* alpha-aluminium oxide, Al vacancy defect, q = -1, S = 1, approximate C1 symmetry: DD-PBE0 on HSE06 geometries net spin on all the Al atoms -0.03 electrons, net spin on all the O atoms 2.03 electrons
* wurtzite AlN (P63mc), interstitial H next to interstitial N, charge -1, spin 1/2, about Cs symmetry: PBEsol on HSE06 geometries (remark: this charge is never the stable one) net spin on all the Al atoms 0.07 electrons, net spin on all the H atoms 0.06 electrons, net spin on all the N atoms 0.87 electrons